Calculated properties

Q: What does HSE06 on r²SCAN geometries give for a Zn atom (bonded to 5 O; 3.23 Å from the defect) at an O vacancy holding one H (charge -1; as H on metal; the missing O was bonded to 2 Ga and 2 Zn; nearest metals Ga at 1.8 Å, Zn at 2.5 Å, Ga at 2.9 Å, In at 3.3 Å and Zn at 3.5 Å) in low-density a-InGaZnO4 (ρ = 5.24 g/cm³) (remark: such values missed their lab check; a learned potential made the glass; it may ionize in a larger cell; metals trap two of the electrons, and in HSE06 such forms are almost never as stable as charge +1; includes a lasting rearrangement of the glass)?
A: The C_Q(⁶⁷Zn) is 13.8 MHz.